r2SCAN predicts that H_O (one H on an O site) in amorphous Al-Sn-Zn oxide with Al:Sn:Zn = 1:2:4 (q = -1, H–Zn = 1.68 and 1.71 Å, nearest O at 2.73 Å from H) (remark: a learned potential made the glass; this method's wavenumbers just missed their lab check) has a top harmonic frequency among the H vibrations of 1562 cm⁻¹ and a Bader charge of the hydrogen atom of -0.45 e.